Simulation summary

With r2SCAN, we obtain for Y4Ba3O9 (P6_322, #182) a density of 5.55 g/cm³, an energy above competing phases of 46 meV/atom and a cohesive energy of 6.45 eV/atom.
Calculations on BaHfS3 (P63/mmc) with r2SCAN yield a density of 5.41 g/cm³, an energy above competing phases of 33 meV/atom and a cohesive energy of 5.56 eV/atom.
With r2SCAN, we obtain for HfO (P-62m, #189) a density of 12.98 g/cm³, a cohesive energy of 7.39 eV/atom and a states at Fermi level of 0.009 per eV per atom.
Calculations on PdCa9 (Cmcm, #63) with r2SCAN yield a density of 2.01 g/cm³, an energy above competing phases of 9 meV/atom, a cohesive energy of 2.45 eV/atom and a states at Fermi level of 0.95 per eV per atom.
With r2SCAN, we obtain for BeP2 (C2/c, #15) a density of 2.49 g/cm³, an energy above competing phases of -217 meV/atom and a cohesive energy of 3.92 eV/atom. Experimentally, BeP2 (phase not stated) has a density of 2.49 g/cm³.
With r2SCAN+rVV10, we obtain for Th3Sn2S3 (I4/mmm) a density of 8.84 g/cm³, an energy above competing phases of 85 meV/atom, a cohesive energy of 5.99 eV/atom and a states at Fermi level of 0.58 per eV per atom.
With r2SCAN, we obtain for TaNbO5 (P-1) a density of 6.98 g/cm³, an energy above competing phases of 3 meV/atom and a cohesive energy of 7.07 eV/atom.
Calculations on YKTe2 (R-3m, #166) with r2SCAN+rVV10 yield a density of 4.54 g/cm³, an energy above competing phases of -161 meV/atom and a cohesive energy of 4.22 eV/atom.